First-principles data

Formula, System, Method, Remark, Result
the gas-phase reaction Li(NMe2) → Li + NMe2, -, ωB97M(2)//PBE0-D3(BJ), not checked against measurements, bond dissociation enthalpy at 298 K 237.1 kJ/mol
gas-phase reaction PtMe2(cod) → PtMe2 + cod, "cod: 1,5-cyclooctadiene", ωB97M-V//PBE0-D3(BJ), not checked against measurements, bond dissociation enthalpy at 298 K 234.0 kJ/mol; Gibbs energy of reaction at 298 K and 1 bar 172 kJ/mol; Gibbs energy of reaction at 500 K and 1 bar 130 kJ/mol; Gibbs energy of reaction at 700 K and 1 bar 90 kJ/mol
the gas-phase reaction LaCl3(PMe3) → LaCl3 + PMe3, -, r2SCAN-D4//PBE0-D3(BJ), not checked against measurements, bond dissociation enthalpy at 298 K 115.0 kJ/mol
the gas-phase reaction WF5(NEt2) → WF5 + NEt2, -, r2SCAN-D4//PBE0-D3(BJ), not checked against measurements, bond dissociation enthalpy at 298 K 314.4 kJ/mol
gas-phase reaction GeCl2(OH2) → GeCl2 + H2O, -, ωB97M-V//PBE0-D3(BJ), not checked against measurements, bond dissociation enthalpy at 298 K 54.6 kJ/mol; Gibbs energy of reaction at 298 K and 1 bar 15 kJ/mol; Gibbs energy of reaction at 500 K and 1 bar -11 kJ/mol; Gibbs energy of reaction at 700 K and 1 bar -37 kJ/mol
the gas-phase reaction TaMeF4 → TaF4 + Me, -, ωB97M-V//PBE0-D3(BJ), -, bond dissociation enthalpy at 298 K 289.6 kJ/mol; Gibbs energy of reaction at 298 K and 1 bar 244 kJ/mol; Gibbs energy of reaction at 500 K and 1 bar 212 kJ/mol; Gibbs energy of reaction at 700 K and 1 bar 179 kJ/mol
gas-phase reaction SbMe3 → SbMe2 + Me, -, r2SCAN-D4//PBE0-D3(BJ), -, bond dissociation enthalpy at 298 K 228.2 kJ/mol
gas-phase reaction B(OH)2 → B(OH) + OH, -, CCSD(T)//PBE0-D3(BJ), not checked against measurements, bond dissociation enthalpy at 298 K 401.9 kJ/mol
gas-phase reaction ZnCl2(thf) → ZnCl2 + THF, thf: tetrahydrofuran, PBE0-D3(BJ), not checked against measurements, bond dissociation enthalpy at 298 K 71.3 kJ/mol; reaction entropy at 298 K and 1 bar 139 J/(mol K)
gas-phase reaction Ge(NMe2)(OiPr)3 → Ge(NMe2)(OiPr)2 + OiPr, -, CCSD(T)//PBE0-D3(BJ), not checked against measurements, bond dissociation enthalpy at 298 K 400.9 kJ/mol
the gas-phase reaction ZrCp2(NH2)2 → ZrCp2(NH2) + NH2, -, ωB97M-V//PBE0-D3(BJ), not checked against measurements, bond dissociation enthalpy at 298 K 336.2 kJ/mol; Gibbs energy of reaction at 298 K and 1 bar 289 kJ/mol; Gibbs energy of reaction at 500 K and 1 bar 258 kJ/mol; Gibbs energy of reaction at 700 K and 1 bar 227 kJ/mol
gas-phase reaction GaH3(C2H4) → GaH3 + C2H4, -, ωB97M-V//PBE0-D3(BJ), this method missed its lab check; a ligand is only loosely held, bond dissociation enthalpy at 298 K 34.5 kJ/mol; Gibbs energy of reaction at 298 K and 1 bar -1 kJ/mol; Gibbs energy of reaction at 500 K and 1 bar -25 kJ/mol; Gibbs energy of reaction at 700 K and 1 bar -48 kJ/mol
gas-phase reaction SnH3(nPr) → SnH3 + nPr, -, r2SCAN-D4//PBE0-D3(BJ), -, bond dissociation enthalpy at 298 K 244.0 kJ/mol
gas-phase reaction Al(NMe2)2(OiPr) → Al(NMe2)2 + OiPr, -, ωB97M-V//PBE0-D3(BJ), not checked against measurements, bond dissociation enthalpy at 298 K 495.8 kJ/mol; Gibbs energy of reaction at 298 K and 1 bar 440 kJ/mol; Gibbs energy of reaction at 500 K and 1 bar 399 kJ/mol; Gibbs energy of reaction at 700 K and 1 bar 359 kJ/mol
gas-phase reaction PI3 → PI2 + I, -, r2SCAN-D4//PBE0-D3(BJ), -, bond dissociation enthalpy at 298 K 173.9 kJ/mol
gas-phase reaction HfBr(NMe2)3 → Hf(NMe2)3 + Br, -, PBE0-D3(BJ), not checked against measurements, bond dissociation enthalpy at 298 K 474.3 kJ/mol; reaction entropy at 298 K and 1 bar 140 J/(mol K)
gas-phase reaction Cr(C2H4)(CO)5 → Cr(CO)5 + C2H4, -, ωB97M(2)//PBE0-D3(BJ), this method missed its lab check, bond dissociation enthalpy at 298 K 138.0 kJ/mol
the gas-phase reaction Zn(NHMe)2 → Zn(NHMe) + NHMe, -, PBE0-D3(BJ), not checked against measurements, bond dissociation enthalpy at 298 K 300.5 kJ/mol; reaction entropy at 298 K and 1 bar 171 J/(mol K)
gas-phase reaction P(tBu)3 → P(tBu)2 + tBu, -, ωB97M(2)//PBE0-D3(BJ), -, bond dissociation enthalpy at 298 K 234.6 kJ/mol
gas-phase reaction Ir(thd)(chd) → Ir(chd) + thd, "chd: 1,3-cyclohexadiene, thd: 2,2,6,6-tetramethyl-3,5-heptanedionato", ωB97M(2)//PBE0-D3(BJ), not checked against measurements, bond dissociation enthalpy at 298 K 530.5 kJ/mol
the gas-phase reaction PMe2(NCO) → PMe2 + NCO, -, ωB97M(2)//PBE0-D3(BJ), not checked against measurements, bond dissociation enthalpy at 298 K 385.4 kJ/mol
gas-phase reaction Zn(CF3)Cl → ZnCl + CF3, -, CCSD(T)//PBE0-D3(BJ), the same calculation in ωB97M-V missed its lab check, bond dissociation enthalpy at 298 K 308.9 kJ/mol
gas-phase reaction GeH3(OEt) → GeH3 + OEt, -, ωB97M-V//PBE0-D3(BJ), not checked against measurements, bond dissociation enthalpy at 298 K 354.6 kJ/mol; Gibbs energy of reaction at 298 K and 1 bar 303 kJ/mol; Gibbs energy of reaction at 500 K and 1 bar 267 kJ/mol; Gibbs energy of reaction at 700 K and 1 bar 230 kJ/mol
gas-phase reaction Pt(CO)3(PF3) → Pt(CO)2(PF3) + CO, -, ωB97M(2)//PBE0-D3(BJ), not checked against measurements, bond dissociation enthalpy at 298 K 72.8 kJ/mol
gas-phase reaction PCl2(OiPr) → PCl2 + OiPr, -, r2SCAN-D4//PBE0-D3(BJ), not checked against measurements, bond dissociation enthalpy at 298 K 347.1 kJ/mol
gas-phase reaction SnF2Cl2 → SnFCl2 + F, -, ωB97M-V//PBE0-D3(BJ), -, bond dissociation enthalpy at 298 K 449.5 kJ/mol; Gibbs energy of reaction at 298 K and 1 bar 406 kJ/mol; Gibbs energy of reaction at 500 K and 1 bar 376 kJ/mol; Gibbs energy of reaction at 700 K and 1 bar 346 kJ/mol
gas-phase reaction ZnMe(nPr) → ZnMe + nPr, -, r2SCAN-D4//PBE0-D3(BJ), the same calculation in ωB97M-V missed its lab check, bond dissociation enthalpy at 298 K 262.8 kJ/mol
gas-phase reaction SnF → Sn + F, -, r2SCAN-D4//PBE0-D3(BJ), spin-orbit coupling is treated only roughly, bond dissociation enthalpy at 298 K 471.3 kJ/mol
gas-phase reaction Ta(NEt)I3 → Ta(NEt)I2 + I, -, PBE0-D3(BJ), -, bond dissociation enthalpy at 298 K 332.4 kJ/mol; reaction entropy at 298 K and 1 bar 155 J/(mol K)
gas-phase reaction NbF4(NHMe) → NbF4 + NHMe, -, r2SCAN-D4//PBE0-D3(BJ), not checked against measurements, bond dissociation enthalpy at 298 K 322.2 kJ/mol
the gas-phase reaction ZrEt4 → ZrEt3 + Et, -, ωB97M(2)//PBE0-D3(BJ), not checked against measurements, bond dissociation enthalpy at 298 K 290.7 kJ/mol
gas-phase reaction ReO3Me → ReO3 + Me, -, PBE0-D3(BJ), -, bond dissociation enthalpy at 298 K 335.6 kJ/mol; reaction entropy at 298 K and 1 bar 166 J/(mol K)